DFT results

gas-phase reaction MoCl4 + SiH4 → MoHCl3 + SiH3Cl; ωB97M-V//PBE0-D3(BJ) (remark: not checked against measurements); reaction enthalpy ΔH$_r$ at T = 298 K 14.0 kJ/mol; reaction free energy at 298 K and 1 bar 6 kJ/mol; reaction free energy at 500 K and 1 bar -1 kJ/mol; reaction free energy at 700 K and 1 bar -8 kJ/mol
Si-H oxidation of SiH$_2$F-H by CH3COOOH(aq), 3 further explicit waters, etchant at 1 mol/L, multistep oxidation; ωB97M-V/C-PCM//B3LYP-D4 (remark: this method missed its lab check); relative Gibbs energy of the pre-reactive complex (25 °C, separated reactants as zero) 23.3 kJ/mol; Gibbs free energy of the first transition state (Si-O bond formation and H transfer) relative to the separated reactants at 25 °C 47.3 kJ/mol; Gibbs free energy change for forming the intermediate adduct from the separated reactants at 25 °C 44.3 kJ/mol; Gibbs free energy change from the separate reactants to transition state 2 (O–H bond formation, Si–H and O–O bond rupture, H transfer) at 25 °C 97.8 kJ/mol; Gibbs free energy of the product complex relative to the separated reactants at 25 °C -423.2 kJ/mol
amorphous Si3N4 with 4.3 NH2 and 4.3 NH per nm², C atom (in C6MoO6; bonded to O and Mo; 2.2 Å above the adsorbate-free surface's top heavy atom; one of 4 alike) of reacted Mo(CO)6 (turned into C6H2MoNO6 (with NH2 from the slab, on Si)), coverage 0.86 per nm²; PBEsol ΔSCF on r2SCAN+rVV10 geometries (remark: not checked against measurements; one small patch, and a learned potential made the glass; the surface is metastable, as it has a lower form; other products may be lower); core-level C 1s binding-energy shift (relative to C bonded to O and Mo in gaseous hexacarbonylmolybdenum) -2.66 eV
H$_2$S(ads) on bare monoclinic-phase HfO$_2$($\bar{1}$11), coverage 0.76 per nm², intact; ωB97M-V//r2SCAN+rVV10 (remark: not checked against measurements; at best metastable, as a reacted form is lower in r2SCAN+rVV10); adsorption energy, defined as E(adsorbate/surface) − E(surface) − E(free adsorbate) -0.85 eV
adsorbed CH$_2$CH on Ir(211); rev-vdW-DF2; net charge of the adsorbed species by Bader analysis -0.20 e; Δφ on adsorption at 1.09 nm² per adsorbate -0.32 eV; largest harmonic frequency of the adsorbed species 3086 cm⁻¹
gaseous FeCp2⁺, doublet, cation of: bis(cyclopentadienyl)iron; ωB97X-D3(BJ); shortest centre–ligand Fe–C bond distance 2.058 angstrom; maximum Fe–C distance (central atom to ligand) 2.116 angstrom; cyclopentadienyl–iron–cyclopentadienyl angle 180 degrees
reaction Ti(Cp)* + H* → Ti* + CpH* on Si-terminated C54-TiSi2(111); rev-vdW-DF2 (remark: this method missed its lab check; only an estimate, as no saddle converged); transition-state energy relative to the separately adsorbed reactants 2.58 eV
5-layer stack of GaSe in AbbA BccB AbbA BccB AbbA stacking, sites lettered from the bottom, anions in capitals; r2SCAN+rVV10; interlayer distance between the facing atomic planes of layers 1 and 2 from the bottom 3.303 angstrom; interlayer distance between the facing atomic planes of layers 2 and 3 from the bottom 3.295 angstrom; interlayer distance between the facing atomic planes of layers 3 and 4 from the bottom 3.295 angstrom; interlayer distance between the facing atomic planes of layers 4 and 5 from the bottom 3.303 angstrom
wurtzite Zn0.67Mg0.33O with Li on 4.17% of the cation sites and compensating vacancies on 2.08% of the O sites, stress-free, one quasi-random Zn30Mg16Li2O47 cell; r²SCAN (remark: not checked against measurements); static k value perpendicular to the c-axis at fixed strain 7.15; static k value along c at fixed strain 8.37
the gas-phase protolysis GeH4 + CH3OH → GeH3OCH3 + H2; PBE0-D3(BJ)//ωB97X-D3(BJ); enthalpy change of the reaction at 298 K -6.4 kJ/mol
amorphous In-Ga-Zn oxide (In:Ga:Zn = 1:1:2), O atom (bonded to 1 In and 2 Ga; to 1 In, 1 Ga and 1 Zn without the defect; 3.60 Å from the defect) at an O vacancy (charge +2; the missing O was bonded to 2 Ga and 1 Zn; nearest metals Ga at 1.7 Å, Zn at 1.9 Å, Ga at 1.9 Å, Zn at 3.3 Å and In at 3.3 Å); r²SCAN (remark: not checked against measurements; a learned potential made the glass; the structure isn't a minimum in HSE06; includes a lasting rearrangement of the glass; without the cell's charged background, about 0.2 eV higher per unit of positive charge; with the core hole its sign may differ); initial-state O 1s core-level shift (CLS) from the mean O binding energy in the defect-free film 0.45 eV; O 1s binding energy shift without final-state effects, relative to the same atom in the absence of the defect 0.64 eV
cleavage of the PtO–F bond in gas-phase PtOF; CCSD(T)//ωB97X-D3(BJ) (remark: not checked against measurements; a ground state's spin is unsure); bond dissociation energy (BDE) at 0 K 3.77 eV
Σ5 (210)[001] symmetric tilt CSL boundary in L1₂ Al$_3$Sc with Sc substituted by Si, one solute atom per 1.12 nm²; RPBE (remark: not checked against measurements); Rice-Wang change in work of separation per solute atom, solute left in its as-cleaved position (negative if embrittling) -0.26 eV
Ge–Ge bond cleavage by water in the Ge cluster model Ge(GeH$_3$)F$_2$-GeH$_3$ in the aqueous phase, 3 further explicit waters, in pure water, direct path with no adduct; ωB97M-V/SMD//B3LYP-D4 (remark: this method missed its lab check; ωB97M-V's barriers for Ge and SiGe are far above those from measured etch rates); free energy of activation ΔG$_{act}$ (25 °C, max. rise from reactants or any prior minimum) 143.7 kJ/mol; base-10 logarithm of the per-bond Eyring rate (s⁻¹) in neat water at 25 °C -12.4
O-site N dopant in a-InGaZnO$_4$, Fermi level at the conduction band minimum, against ½N2 and ½O2; r²SCAN (remark: a learned potential made the glass; not checked against measurements, and a related check on crystals missed; a single hole may be bound too weakly); std. dev. of formation energy over sites, q = 0 0.21 eV
elementary step cyclo[CH$_2$CH$_2$CH$_2$CH$_2$CH$_2$CH]* → cyclo[CH$_2$CH$_2$CH$_2$CH$_2$CHCH]* + H* on the Mo(321) surface; RPBE//rev-vdW-DF2 (remark: not checked against measurements); surface reaction energy ΔE, each adsorbate in its own cell -0.25 eV